Relaxed structures from a DFT study of the gas-phase protolysis Ti(N(CH3)2)2Cl2 + HCOOH → Ti(N(CH3)2)2(HCOO)Cl + HCl

They can include metastable forms and fragments. Learned potentials proposed many of the starting structures.

A free molecule (5 C, 1 Cl, 13 H, 2 N, 2 O and 1 Ti atoms, singlet), relaxed in ωB97X-D3(BJ):
24
pbc="F F F"
Ti -0.801 0.499 0.073
C 1.496 1.282 -1.235
H 2.503 0.827 -1.205
H 1.584 2.315 -1.617
H 0.889 0.717 -1.959
N 0.886 1.264 0.089
C 1.675 1.944 1.094
H 1.831 3.003 0.818
H 2.67 1.472 1.193
H 1.172 1.901 2.067
C 0.72 -1.997 -0.537
H 0.93 -2.272 -1.587
H 0.663 -2.93 0.052
H 1.557 -1.399 -0.152
N -0.517 -1.251 -0.43
C -1.69 -1.98 -0.896
H -1.576 -2.269 -1.956
H -2.594 -1.359 -0.809
H -1.845 -2.896 -0.296
Cl -1.867 1.559 -1.61
O -0.691 0.551 2.206
C -1.941 0.389 2.264
H -2.453 0.311 3.243
O -2.598 0.318 1.19
